Computed values

Q: What does r2SCAN+rVV10 give for C12H12BN8O4PbRe (P-1, no. 2)?
A: The occupation n_2p per N atom is 3.6, the mean energy of the filled nitrogen 2p states measured from the valence band edge is -4.88 eV, the occupation n_1s per H atom is 0.7 and the mean energy of the filled hydrogen 1s states measured from the valence band edge is -6.62 eV.

Q: What does r2SCAN meta-GGA give for Np2YNa3S6 (C2/m, no. 12)?
A: The occupation n_4d per Y atom is 1.7, the occupation n_6d per Np atom is 2.0, the occupation n_5f per Np atom is 4.2, the mean energy of the filled neptunium 5f states measured from the valence band edge is -0.73 eV, the occupation n_3p per S atom is 4.8 and the mean energy of the filled sulfur 3p states measured from the valence band edge is -3.35 eV.